First-principles data

RPBE run on N at the Cu(111)/TiN(111) coincidence interface with Ti-terminated TiN, 1 solute per 0.66 nm², 4:3 surface unit cell match, twist angle 30°, TiN strain -2.4% and -2.4% (remark: the same calculation in r2SCAN missed its lab check; an idealized interface, with no sites tried inside the TiN; the conductor would break within itself first) finished: Rice-Wang change in the work of separation per solute atom (negative if embrittling) (solute on the Cu fracture surface) = 2.21 eV
DFT-PBEsol run on P_Co substitutional defect at the Σ11 (113) symmetric [1-10]-tilt grain boundary in fluorite CoSi2, solute coverage of one atom per 0.94 nm² (remark: not checked against measurements; the fracture surfaces are metastable) finished: Rice-Wang change in the work of separation per solute atom (negative if embrittling) (solute at its most stable site on either fracture surface) = -1.74 eV
DFT (r2SCAN) run on P substituting for Al at the coincidence interface of NiAl(110) with O-terminated α-quartz SiO2(0001), one solute atom per 1.74 nm², matched at 15:8 surface cells, rotated by 30°, SiO2 strained by 2.9% and 0.8% (remark: this method missed its lab check; an idealized interface, with no sites tried inside the SiO2; the partner has distorted; the conductor would break within itself first; the fracture surfaces are metastable; the bare oxygen-rich face may have a lower form) finished: Rice-Wang change in the work of separation per solute atom (negative if embrittling) (solute on the NiAl fracture surface) = -1.04 eV, change in the work of separation per area (solute on the NiAl fracture surface) = -0.10 J/m²
DFT (r2SCAN) run on P at the fcc Ir Σ5 (310)[001] symmetric tilt GB, solute coverage of one atom per 0.94 nm² (remark: only its sign was checked against measurements) finished: Rice-Wang change in the work of separation per solute atom (negative if embrittling) (solute left where the cleavage finds it) = -1.70 eV, change in the work of separation per area (solute left where the cleavage finds it) = -0.29 J/m²
DFT (r2SCAN) run on O solute at the Σ19 (116)/[1-10] symmetrical tilt grain boundary of bcc Mo, solute coverage of one atom per 0.61 nm² (remark: only its sign was checked against measurements) finished: Rice-Wang change in the work of separation per solute atom (negative if embrittling) (solute left where the cleavage finds it) = -1.07 eV, change in the work of separation per area (solute left where the cleavage finds it) = -0.28 J/m²
DFT-PBEsol run on aluminum at the coincidence-lattice interface of copper (111) with the nitrogen-terminated (0001) face of WC-type TaN, 1 solute per 0.66 nm², 4:3 surface unit cell match, twist angle 30°, TaN strain -0.6% and -0.6% (remark: the same calculation in r2SCAN missed its lab check; an idealized interface, with no sites tried inside the TaN; the fracture surfaces are metastable) finished: Rice-Wang change in the work of separation per solute atom (negative if embrittling) (solute on the TaN fracture surface) = -0.35 eV
RPBE run on magnesium at the Σ3 (112)[1-10] symmetric tilt grain boundary in fcc copper, solute coverage of one atom per 0.63 nm² (remark: only its sign in r2SCAN was checked against measurements) finished: Rice-Wang change in the work of separation per solute atom (negative if embrittling) (solute left where the cleavage finds it) = 0.01 eV
DFT-PBEsol run on Cl substituting for Al at the metastable form of the coincidence interface of Al3Sc(111) with N-terminated wurtzite AlN(000-1), 1 solute per 1.16 nm², 4:13 surface unit cell match, twist angle 13.9°, AlN strain 3.2% and 3.2% (remark: the same calculation in r2SCAN missed its lab check; an idealized interface, with no sites tried inside the AlN; the clean interface may be only metastable; the fracture surfaces are metastable; the conductor would break within itself first) finished: Rice-Wang change in the work of separation per solute atom (negative if embrittling) (solute on the Al3Sc fracture surface) = -2.22 eV
DFT (r2SCAN) run on interstitial B at the coincidence interface of NiAl(110) with Si-terminated 3C-SiC(111), 1 solute per 1.16 nm², 10:14 surface unit cell match, twist angle 10.9°, SiC strain 1.4% and -0.6% (remark: this method missed its lab check; an idealized interface, with no sites tried inside the SiC; a lower, rearranged form isn't counted; includes a transfer of charge that parted faces wouldn't have) finished: Rice-Wang change in the work of separation per solute atom (negative if embrittling) (solute on the SiC fracture surface) = -0.66 eV, change in the work of separation per area (solute on the SiC fracture surface) = -0.09 J/m²
DFT-PBEsol run on B substituting for Si at the (131) twin boundary in C54 TiSi2, one solute atom per 0.73 nm², with a the shortest axis and c the longest (remark: not checked against measurements) finished: Rice-Wang change in the work of separation per solute atom (negative if embrittling) (solute at its most stable site on either fracture surface) = -0.09 eV
DFT-PBEsol run on Si at the coincidence interface of Rh(111) with β-Si3N4(0001), one solute atom per 1.56 nm², matched at 25:3 surface cells, rotated by 30°, Si3N4 strained by 2% and 2% (remark: the same calculation in r2SCAN missed its lab check; an idealized interface, with no sites tried inside the Si3N4; includes a transfer of charge that parted faces wouldn't have) finished: Rice-Wang change in the work of separation per solute atom (negative if embrittling) (solute on the Si3N4 fracture surface) = 2.33 eV
DFT (r2SCAN) run on substitutional S on Si sites at the MoSi2(110)/TaN(0001) interface (tetragonal MoSi2, N-terminated WC-type TaN), 1 solute per 0.71 nm², 4:9 surface unit cell match, twist angle 0.1°, TaN strain 2.8% and 2.5% (remark: this method missed its lab check; an idealized interface, with no sites tried inside the TaN; the fracture surfaces are metastable) finished: Rice-Wang change in the work of separation per solute atom (negative if embrittling) (solute on the MoSi2 fracture surface) = -3.05 eV, change in the work of separation per area (solute on the MoSi2 fracture surface) = -0.69 J/m²